Calculated properties

| Crystal | Case | Functional | Remark | ¹⁷O quadrupole coupling constant (C_Q) [MHz] |
|---|---|---|---|---|
| InGaZnO4 in a low-density amorphous state at 5.53 g/cm³ | O atom (bonded to 1 In, 1 Ga and 1 Zn; 2.84 Å from the defect) at interstitial H (charge -1; as H on metal; nearest metals In at 1.8 Å, In at 2.0 Å, In at 3.3 Å, Zn at 3.4 Å and Ga at 3.4 Å) | LAK on r2SCAN geometries | such values missed their lab check; a learned potential made the glass; usually not the lowest form at this charge | 4.23 |